DFT results

amorphous In-Ga-Zn oxide (In:Ga:Zn = 1:1:2), H atom (neighbours Zn at 1.61 Å (which has 3 O), Ga at 1.72 Å (4 O); nearest O at 2.29 and 2.53 Å) at an O vacancy holding one H (charge -1; as H on metal; the missing O was bonded to 1 In, 1 Ga and 2 Zn; nearest metals In at 1.6 Å, Ga at 1.6 Å, Zn at 2.5 Å, Ga at 2.9 Å and Zn at 2.9 Å) by r²SCAN (remark: such values missed their lab check, which had only other elements; a learned potential made the glass; metals trap two of the electrons, and in HSE06 such forms are almost never as stable as charge +1) => C_Q (e²qQ/h) of ²H 0.066 MHz, EFG asymmetry parameter η 0.62
amorphous In2O3, O atom (bonded to 4 In at 2.10 to 2.23 Å), defect-free, quenched sample 7 by r²SCAN (remark: such values missed their lab check; a learned potential made the glass) => electric quadrupole coupling constant C_Q of the O-17 nucleus 4.50 MHz, EFG asymmetry parameter η 0.23
Ti(CH3)Cl3 + SiH2I2 → Ti(CH3)Cl2I + SiH2ClI (gas-phase ligand exchange) by ωB97X-D3(BJ) => ΔS_rxn at 298 K and 1 bar 13.6 J/(mol K), change in zero-point energy on reaction 0.5 kJ mol⁻¹
elementary step HCOOH* → CHOH* + O* on Rh(111) precovered with 1.9 cyclopentadienyl groups per nm², surface cell area 1.57 nm² by RPBE//rev-vdW-DF2 (remark: an adsorbed state may be short-lived) => forward activation barrier from the adsorbed reactant 1.19 eV
monoclinic ZrO2 in P21/c, Al on Zr's site next to Ta on Zr's site, charge 0, atom: O with 1 Al at 2.02 Å, 1 Ta at 2.05 Å and 1 Zr at 2.15 Å, 2.0 Å from the defect by PBEsol ΔSCF on r2SCAN geometries (remark: such values missed their lab check) => ΔEB(O 1s) relative to the same site in the perfect lattice 0.06 eV, ΔEB(O 1s) relative to the perfect-crystal O site average -0.17 eV
cobalt disilicide in Fm-3m, cleavage through a sheet of Ge on Si sites in the (111) plane, fluorite (C1) structure, 2.05 Ge atoms/nm², i.e. 1 per 4 primitive cells of the cleavage plane, no net charge in the cell, fracture between atomic planes separated by 1.53 Å, both surfaces terminated by Si by RPBE on rescaled r2SCAN geometries (remark: not checked against measurements) => change in unrelaxed cleavage energy per Ge atom with respect to the pristine crystal -0.76 eV, critical stress σc for rigid cleavage, estimated at the r²SCAN peak-stress opening 23.1 GPa, relative change in peak traction compared with the pure crystal, estimated at the r2SCAN peak opening -8.4 %
Cl-terminated Si0.5Ge0.5(100)-(2×1) (one Cl per dimer atom), C atom (in C2H5Zn; bonded to 2 H, C and Zn) of reacted ZnEt2 (split into C2H5ClZn (with Cl from the slab, on Cl) and C2H5 (on Ge)), surface concentration Γ = 0.82 nm⁻² by PBEsol ΔSCF on r2SCAN+rVV10 geometries (remark: its lab check passed, but had no case like this; one random arrangement of the alloy; other products may be lower) => binding energy Eb of the carbon 1s level with respect to the vacuum level of the surface without adsorbates (calibrated to one measured line) 289.39 eV
the aqueous cleavage of the Si-H bond of Si(OSiH3)(SiH3)2-H (a cluster model of silicon's native oxide) by NH2O⁻, 3 further explicit waters, etchant at 1 mol/L, associative path by r2SCAN-D4/SMD//B3LYP-D4 (remark: this method missed its lab check; the change with temperature is unreliable) => per-bond log10 TST rate (rate in s⁻¹) for 1 M etchant at T = 80 °C 4.3
the gas-phase silylation TaBr5 + Si2Cl6 → Ta(SiCl3)Br4 + SiBrCl3 by ωB97X-D3(BJ) => activation entropy at 298 K and 1 bar relative to the separated reactants on the singlet surface -201.4 J/(mol K), ΔZPE‡ (singlet, relative to separated reactants) 1.3 kJ mol⁻¹
hexagonal La2O3 in P-3m1, Fe on La's site, net spin 7 μB at charge +2 and 6 μB at charge +1 by HISS (remark: the host also self-traps holes; such barriers missed their lab check, and real ones can be far lower) => hole capture barrier Eb (classical, CCD, initial charge state q = +1) 0.00 eV, Marcus barrier for hole capture in charge state +1 0.00 eV
amorphous indium zinc oxide with an atomic In:Zn ratio of 1:5, O atom (neighbours Zn at 1.90 Å (which has 3 O), Zn at 2.02 Å (4 O), Zn at 2.09 Å (4 O), In at 2.24 Å (5 O); 2.25 Å from the defect) at an O vacancy holding one H (charge +1; as H on metal; the missing O was bonded to 4 Zn; nearest metals Zn at 1.9 Å, Zn at 2.0 Å, Zn at 2.1 Å, Zn at 2.1 Å and Zn at 3.5 Å) by HSE06 on r2SCAN geometries (remark: such values missed their lab check; a learned potential made the glass; the sign means little, as η is near 1) => electric quadrupole coupling constant C_Q of the O-17 nucleus 2.21 MHz, EFG asymmetry parameter η 0.84
SiF2(CH3)2 adsorbed on the Pt (111) facet by rev-vdW-DF2 (remark: this method missed its lab check on binding energies) => harmonic ΔG_ads at 200 °C, 10 Pa 0.74 eV, harmonic ΔG_ads at 300 °C, 10 Pa 0.97 eV, harmonic ΔG_ads at 400 °C, 10 Pa 1.19 eV
elementary step Al(CH3CH(CH2)CH3)2* + RuF5* → Al(CH3CH(CH2)CH3)2F* + RuF4* over RuAl(100) with Al termination by rev-vdW-DF2 (remark: this method puts whole depositions too far uphill) => surface reaction energy ΔE, each adsorbate in its own cell -2.59 eV
initially bare Ge(100), with buckled dimers (p(2×2)), after adsorbing 4.7 I per nm², removal of one surface atom as GeI(g), 1.28 nm² cell by r2SCAN+rVV10 (remark: not checked against measurements; an upper bound) => removal energy at the easiest site found, with any ligands taken from the surface 4.50 eV
silicon carbide in F-43m, uniaxial tension along [100] superimposed on a constant hydrostatic pressure of 8 GPa, other stress components relaxed, stress and strain relative to the hydrostatic state by r²SCAN => strain enthalpy at 15% tensile strain 268.0 meV/atom, strain enthalpy at 17.5% tensile strain 364.7 meV/atom, strain enthalpy at 20% tensile strain 474.9 meV/atom, strain enthalpy at 22.5% tensile strain 597.9 meV/atom, strain enthalpy at 25% tensile strain 732.4 meV/atom, strain enthalpy at 27.5% tensile strain 877.3 meV/atom
titanium disilicide in Fddd, vacancy-mediated migration of Ir, substitutional on the Ti site, paired with a Ti vacancy, a < b < c setting, chemical potentials limited by the elemental phases or spontaneous vacancy formation, competing compounds neglected by PBEsol on r2SCAN geometries (remark: the same calculation in r2SCAN missed its lab check; an upper bound; diffusion in real samples may be far faster) => Ti-rich activation energy for diffusion via equilibrium vacancies 7.95 eV, Si-rich activation energy for diffusion via equilibrium vacancies 5.94 eV